First-principles data

1. H2 N3 O1 Re1 W1 (Pm): r²SCAN+rVV10 mass per unit volume 9.71 g/cm³, signed distance to the hull of all other phases (positive above) -1 meV atom⁻¹, cohesive energy (E_coh) 5.50 eV/atom
2. Al2 Be1 N4 Sn1 (Pc): r2SCAN mass per unit volume 4.60 g/cm³, signed distance to the hull of all other phases (positive above) 42 meV atom⁻¹, cohesive energy (E_coh) 5.20 eV/atom
3. Hf1 Li2 Ni1 O4 (P4122): r²SCAN+U mass per unit volume 6.77 g/cm³, signed distance to the hull of all other phases (positive above) 22 meV atom⁻¹
4. 2H-CuCoO2: r²SCAN+U mass per unit volume 6.52 g/cm³, signed distance to the hull of all other phases (positive above) -16 meV atom⁻¹
5. Cu4 Si1 (Cmcm): r2SCAN mass per unit volume 8.10 g/cm³, signed distance to the hull of all other phases (positive above) 39 meV atom⁻¹, cohesive energy (E_coh) 4.09 eV/atom, density of states at the Fermi level 0.29 per eV per atom; vs measured: Cu4 Si1 (phase not stated): density 7.53 g/cm³
6. Ge1 K4 Si1 Sn2 (I-4): r2SCAN mass per unit volume 2.98 g/cm³, signed distance to the hull of all other phases (positive above) 11 meV atom⁻¹, cohesive energy (E_coh) 2.59 eV/atom
7. Li3 Mn2 O6 Ta1 (Fddd): r²SCAN+U mass per unit volume 5.70 g/cm³, signed distance to the hull of all other phases (positive above) 9 meV atom⁻¹
8. Ag4 K1 Na1 O8 V2 (P-1): r²SCAN+rVV10 mass per unit volume 5.00 g/cm³, signed distance to the hull of all other phases (positive above) 40 meV atom⁻¹, cohesive energy (E_coh) 4.57 eV/atom
9. Al1 In1 O3 (C2/m): r2SCAN mass per unit volume 5.35 g/cm³, cohesive energy (E_coh) 5.45 eV/atom
10. Heusler Ni2TiAl: r2SCAN mass per unit volume 6.39 g/cm³, signed distance to the hull of all other phases (positive above) -53 meV atom⁻¹, cohesive energy (E_coh) 5.03 eV/atom, density of states at the Fermi level 0.83 per eV per atom; vs measured: density 6.38 g/cm³ (DO3)
11. Ga2 Mg1 Te4 (R-3m): r²SCAN+rVV10 mass per unit volume 5.21 g/cm³, signed distance to the hull of all other phases (positive above) 27 meV atom⁻¹, cohesive energy (E_coh) 3.10 eV/atom
12. K3Er2(PO4)3 (C2/c): r2SCAN mass per unit volume 4.12 g/cm³, signed distance to the hull of all other phases (positive above) 28 meV atom⁻¹
13. As5 S1 Sc6 (C2/m): r2SCAN mass per unit volume 4.67 g/cm³, signed distance to the hull of all other phases (positive above) -3 meV atom⁻¹, cohesive energy (E_coh) 5.16 eV/atom, density of states at the Fermi level 0.18 per eV per atom
14. Nb2 O10 Sr2 Ti1 Tl2 (I4/mmm): PBEsol mass per unit volume 6.84 g/cm³, signed distance to the hull of all other phases (positive above) 2 meV atom⁻¹
15. Au1 Cs2 H2 (P21/m): r²SCAN+rVV10 mass per unit volume 5.01 g/cm³, signed distance to the hull of all other phases (positive above) 44 meV atom⁻¹, cohesive energy (E_coh) 2.28 eV/atom
16. LaCuO2 (P21/m): r²SCAN+U+rVV10 mass per unit volume 6.51 g/cm³, signed distance to the hull of all other phases (positive above) 171 meV atom⁻¹